Calculated properties

tetragonal Mo5Ge3 [No. 140] by r2SCAN => degree of current spin polarization (negative when minority-spin dominated) 0.00 %, minimum plasma energy ħω_p over all directions 2.98 eV, maximum plasma frequency over all directions 3.34 eV, ρ0λ 17.3 10⁻¹⁶ Ω m², ρ0λ along the optimal transport axis 14.7 10⁻¹⁶ Ω m², highest ρλ among the transport axes 18.9 10⁻¹⁶ Ω m²
tetragonal YGa6 [No. 125], (201) slab by r2SCAN => E_surf 0.76 J/m²